Calculations on CoMo<sub>3</sub> (No. 71) with DFT (r2SCAN) yield a V/N of 14.7 Å³/atom. Calculations on SiSe2 (I-42d) (at 1.5 GPa) with DFT (r2SCAN) yield a computed band gap E<sub>g</sub> of 2.72 eV. Experimentally, SiSe2 (phase not stated) at ambient pressure has a band gap of 2.4 eV. With HLE16, we obtain for Li2MgZrSe4 (P2/m) a computed direct gap E<sub>g</sub>,dir of 0.922 eV. Calculations on wurtzite BP ((10-10) biaxial strain, ε = +0.5%) with DFT (r2SCAN) yield a strain energy of 0.772 meV per atom and an average of the two in-plane principal stresses (tension taken as positive) of 2.295 GPa. With SevenNet-0 (machine-learned potential), we obtain for Ca3AsIBr2 (P4/mmm, #123) a single-crystal elastic constant C44 of 11.89 GPa, a Poisson's ratio (Hill) of 0.289, a longitudinal acoustic velocity (polycrystalline average) of 4.117 km/s, a transverse acoustic velocity v<sub>T</sub> in polycrystalline form of 2.241 km/s and a Debye temperature from elastic wave velocities of 234.7 K. With DFT-PBEsol, we obtain for ZnAlAsS (No. 160) (remark: without LO-TO splitting) a highest phonon wavenumber at q = 0 (without LO–TO splitting) of 407 cm-1. Calculations on Cs<sub>5</sub>H<sub>3</sub>F<sub>2</sub> (No. 12) ((001) biaxial strain, ε = -1.2%) with DFT-PBEsol yield a strain energy of 0.789 meV per atom and an average of the two in-plane principal stresses (tension taken as positive) of -0.375 GPa. With DFT (r2SCAN), we obtain for Co<sub>3</sub>Si (No. 221) ((111) biaxial strain, ε = +0.75%) a length of lattice vector a of 3.530 Å, a mass density of 7.733 g cm⁻³, a mean nearest-neighbour (NN) spacing of 2.487 Å, a smallest first-neighbour distance of cobalt of 2.487 Å, a longest Co bond length in the first coordination shell of 2.506 Å and a lattice strain Δd/d<sub>0</sub> of the (111) planes of -0.370 %. Calculations on Mn<sub>3</sub>Pb (No. 63) with DFT (LDA) yield a density of states N(E) averaged over approximately E<sub>F</sub> ± 0.2 eV of 1.561 states/eV per atom, a near-E<sub>F</sub> spin polarization of 60.66 % and a maximum local spin moment of 1.500 μ_B. With M06-SX, we obtain for SiSn (No. 187) ((0001) biaxial strain, ε = -2%) a computed band gap E<sub>g</sub> of 0.56 eV. With DFT (r2SCAN), we obtain for Ca<sub>6</sub>InGaO<sub>2</sub> (No. 225) (at 4 GPa) (remark: without LO-TO splitting) a highest phonon wavenumber at q = 0 (without LO–TO splitting) of 370 cm-1. Calculations on InAl<sub>4</sub>As<sub>4</sub>Sb (No. 44) with DFT-PBEsol yield a longitudinal acoustic velocity (polycrystalline average) of 5.075 km/s, a transverse acoustic velocity v<sub>T</sub> in polycrystalline form of 2.821 km/s and a Debye temperature from elastic wave velocities of 319.4 K. With r²SCAN+D3(BJ), we obtain for BaAg<sub>2</sub>SiS<sub>4</sub> (No. 121) a formation enthalpy of -1.12 eV per atom. Calculations on Cd4Zn2Se5Te (P3m1) (at 1.5 GPa) with Stillinger-Weber (force field) (remark: without LO-TO splitting) yield a highest phonon wavenumber at q = 0 (without LO–TO splitting) of 319 cm-1. With BLYP, we obtain for BaYF5 (P4/mmm) (-2.25% biaxial strain in the (001) plane) a V/N of 14.8 Å³/atom. With WC, we obtain for CsNaPH (No. 156) a formation enthalpy of -0.45 eV per atom.